Within PET-OMat-S (machine-learned potential), a sheet of Fe2PBr in P4mm (1 layer) (remark: doubtful: it includes the strain energy of another functional's geometry) is found to have a ΔE<sub>f</sub> of -0.09 eV/atom.
Within MACE-MPA-0 (machine-learned potential), the (10-10) surface of TiSiC2 in P63mc (5.6 Å film) is found to have a specific surface energy of 1.86 J/m^2.
3R-NbS<sub>2</sub> was studied in optB88-vdW, where its mean density of states in a window of roughly ±0.2 eV centred on E<sub>F</sub> equals 0.887 states/eV per atom and its mean magnitude of the group velocity on the Fermi surface equals 2.423 10⁵ m/s.
In substituting for Pb in PbS2 in Ibam (under +1% of biaxial strain in the (100) plane, 25% In) was studied in DFT (PBEsol), where its unit-cell parameter a equals 5.902 Å, its length of lattice vector b equals 6.131 Å, its unit-cell edge length c equals 7.536 Å, its mean dopant–neighbour distance over the 8 closest atoms equals 3.006 Å and its relative change in volume per atom equals -1.551 %.
Within Tersoff (force field), wurtzite BeO(11-20) surface in P6<sub>3</sub>mc (d<sub>slab</sub> = 13.5 Å) is found to have a specific surface energy of 0.87 J/m^2.
The (010) surface of TaNb2C3 in Immm (9.0 Å film) was studied in DFT (r2SCAN), where its theoretical energy band gap equals 0.00 eV.
rhombohedral CoFe(11-20) surface in R-3m (d<sub>slab</sub> = 8.7 Å) was studied in DFT (PBE), where its work function equals 3.48 eV.
The (010) face of gudmundite (FeSbS) (d<sub>slab</sub> = 5.8 Å) was studied in DFT (PBEsol) (remark: doubtful), where its ionization potential (IP) equals 4.87 eV.
Within PET-OMat-S (machine-learned potential), rhombohedral Sn<sub>2</sub>GeSi(11-20) surface in R3m (4.2 Å slab, dangling bonds saturated with H) is found to have a surface formation energy with respect to the bulk and H<sub>2</sub> molecules of 0.136 J/m^2.
Fe4Ni3 in C2/m was studied in EAM (force field), where its incompressibility equals 199 GPa.
Within DFT (r2SCAN), hexagonal Zn<sub>2</sub>SSe in P6<sub>3</sub>mc is found to have a theoretical min. direct gap of 1.926 eV.
Within SevenNet-l3i5 (machine-learned potential), hexagonal NbSiC<sub>2</sub> in P6<sub>3</sub>mc is found to have a ΔE<sub>f</sub> of 0.05 eV/atom.
Within HSE06@PBE, a (10-10) thin film of MgTe (thickness: approx. 12 Å) is found to have a theoretical energy band gap of 3.19 eV.
A Pb-on-Al substitution in rhombohedral Ti<sub>2</sub>NbRu<sub>4</sub>Al in R-3m (1 in every 4 substituted) was studied in DFT (PBE), where its unit-cell parameter a equals 4.388 Å, its unit-cell edge length c equals 21.57 Å, its mean dopant–neighbour distance over the 14 closest atoms equals 2.907 Å and its relative change in volume per atom equals 1.802 %.
Within DFT-LDA, orthorhombic RuAl<sub>2</sub>N<sub>3</sub>(010) surface in Pmmn (d<sub>slab</sub> = 6.2 Å) is found to have a mean density of states in a window of roughly ±0.2 eV centred on E<sub>F</sub> of 0.558 states/eV per atom.
Within r2SCAN+rVV10, WGe2 in I4/mmm is found to have a mean density of states in a window of roughly ±0.2 eV centred on E<sub>F</sub> of 0.240 states/eV per atom and a mean magnitude of the group velocity on the Fermi surface of 4.677 10⁵ m/s.
Sb substituting for Ti in Pb3ZrTi2O9 in Cmm2 (1 in 4) was studied in DFT (PBE), where its theoretical widest DOS gap near the Fermi level E<sub>F</sub> equals 1.263 eV and its theoretical HOMO-LUMO energy gap ΔE<sub>HL</sub> equals 0.073 eV.
Within rVV10, hexagonal Sn(0001) surface in P6<sub>3</sub>/mmc (15.3 Å slab, dangling bonds saturated with H) is found to have a work function of 4.70 eV.
Within DFT (PBEsol), rhombohedral Sc<sub>3</sub>AlO<sub>6</sub> in R3 is found to have a volumetric mass density of 3.987 g/cm³, a nearest-neighbor distance averaged over all atoms of 1.972 Å, a unit-cell parameter a of 5.193 Å, a unit-cell edge length c of 13.79 Å and an average distance from Sc to its 6 nearest neighbors of 2.120 Å.
Within DFT (PBE), D0a MoNi<sub>3</sub>(100) surface (d<sub>slab</sub> = 8.5 Å) is found to have a mean density of states in a window of roughly ±0.2 eV centred on E<sub>F</sub> of 0.955 states/eV per atom.
Within MS2, diamond-cubic Ge(001) surface (9.9 Å slab, dangling bonds saturated with H) is found to have a theoretical min. direct gap of 1.518 eV.
Within DFT (PBEsol), a P-on-O substitution (site 1 of 3) in a sheet of MoO<sub>3</sub> (with 8.33% phosphorus) is found to have a distance between the outermost atomic planes of 6.713 Å, a mean shortest interatomic distance from the doping site of 2.218 Å and a per-atom area change ΔA/A<sub>0</sub> of 0.723 %.
Within DFT (r2SCAN), monoclinic TiNb5CrWC4 in Pm, monoclinic is found to have a mean density of states in a window of roughly ±0.4 eV centred on E<sub>F</sub> of 0.457 states/eV per atom.
Within DFT (r2SCAN), Sr substituting for Ca in CaSi2 in C2/m (1 in 12) is found to have a mean density of states in a window of roughly ±0.4 eV centred on E<sub>F</sub> of 0.243 states/eV per atom.